DFT results

PdKNaH<sub>2</sub> (I4mm, tetragonal) by MGGAC -> calculated energy gap 0.3 eV
NbAlO<sub>4</sub> (I4<sub>1</sub>md, tetragonal) by DFT-PBEsol -> calculated energy gap 2.1 eV
ScYTe (P4/nmm, tetragonal) by DFT-HSE06 -> calculated energy gap 0.0 eV
HfCo<sub>2</sub>Sc (Fm-3m, cubic) by DFT-HSE06 -> calculated energy gap 0.0 eV
RhW (Pmma, orthorhombic), -1.2% biaxial strain parallel to (010) by MN15-L -> calculated energy gap 0.0 eV [experiment: unstrained RhW (phase not stated): band gap = 0 eV (a metal, no gap)]
2H delafossite AlCuO<sub>2</sub>, -3.6% biaxial strain parallel to (11-20) by r2SCAN+D3(BJ)-ATM -> calculated energy gap 2.6 eV
AuMgRbSe<sub>2</sub> (Cmme, orthorhombic) by HISS+SOC -> calculated energy gap 3.2 eV
SrCsF<sub>3</sub> (R-3c, rhombohedral) by DD-r2SCANH+SOC -> calculated energy gap 11.8 eV
Pd3Zn (Pm-3m), -1.5% biaxial strain in the (001) plane by HSE12 -> calculated energy gap 0.0 eV
Ag<sub>3</sub>Na<sub>2</sub>Br<sub>5</sub> (C2/m, monoclinic) by DFT-HSE06 -> calculated energy gap 2.8 eV
NiRhIrTa (Pmmm, orthorhombic), at the lattice parameters of HfIrRhNi by DFT-HSE06 -> calculated energy gap 0.0 eV
HfTi2Ru3Al6 (Imm2) by vdW-DF3-opt1 -> calculated energy gap 0.3 eV